DFT results

Ti6Al2O [Fm-3m], neutral O vacancy, 36-atom cell, from the pure elements by DFT (PBEsol) => formation energy 6.01 eV
Mn4GeS8 [R-3m], neutral Mn vacancy (site 1 of 2), 26-atom cell by HSE06 hybrid DFT => DOS within ~0.4 eV of E_F 0.172 states/eV per atom, spin polarization near the Fermi level 61.17 %, total spin moment m_s of the cell 21.39 μ_B, maximum site-projected spin moment 4.305 μ_B
Y₂Ni₂AlGa₃ [Cm] by HSE06 hybrid DFT => ΔH_f -0.73 eV per atom
(101̄1) Ti₄C surface [R3̄m], 10.3 Å thick layer by DFT (PBEsol) => DOS within ~0.2 eV of E_F 1.076 states/eV per atom